Simulation summary

formula, symmetry, theory, remark, elastic Debye temperature [K]
FrKScAgCl6, #216, PET-MAD-S 1.6 (machine-learned potential), -, 209.0
ZrAg4, #12, DFT-PBEsol, doubtful: it relaxed to a cell whose proportions differ from the given one's by over 8%, 243.6
InAlPAs, P2221, PET-OMAD-S (machine-learned potential), -, 311.5
HfNb2WC4, #8, DFT-PBEsol, -, 648.5